First-principles data

[r2SCAN+rVV10] Cs3Mn2Br7 (I4/mmm): cell volume per atom = 33.8 Å^3/atom
[r2SCAN] cubic MoC (Fm-3m): formation energy = 0.16 eV/atom [experiment: MoC (phase not stated): formation enthalpy = -28.5 kJ/mol (298.15 K)]
[DD-r2SCANH with spin-orbit coupling] In2TeS4 (P42/mcm): calculated Eg = 2.42 eV
[LDA] Hg8Bi (P-1) (remark: 55% if the elements aren't told apart): dominant facet family's share of the equilibrium crystal shape (ECS) area = 30 %
[r2SCAN+rVV10] Sc2Ge2O7 (Fd-3m): density ρ = 5.23 g/cm3, energy relative to the most stable decomposition products = -27 meV/atom, atomisation energy per atom = 6.17 eV/atom
[r2SCAN] GaTi3N2 (P6_3/mmc), (10-10) slab (remark: on (10−10), O next to Ti, H to Ga and Ti): H2O dissociation barrier relative to the adsorbed molecule at the r2SCAN level = 0.34 eV, r2SCAN energy of H2O fragments coadsorbed on neighboring sites = -1.76 eV, H2O dissociation TS energy (r2SCAN) = -0.461 eV
[r2SCAN] scheelite-type BiAsO4, no spin: calculated Eg^dir = 3.71 eV
[r2SCAN+U with 3 eV on V] calcite-type VBO3 (R-3c), element: O, u: V 3: surface oxygen vacancy formation energy = 4.04 eV
[r2SCAN] GeV2O6 (P-1), (0 1 0) slab: surface energy per unit area = 0.53 J/m2
[r2SCAN] Cu16Zn8Sn7WS32 (I-4): formation energy = -0.56 eV/atom
[r2SCAN] LaGaOS2 (Pbcm): shear modulus μ = 40 GPa, Young's modulus = 103 GPa
[PBEsol] RbK3Li12Si4O16 (I4/m): cell volume per atom = 10.9 Å^3/atom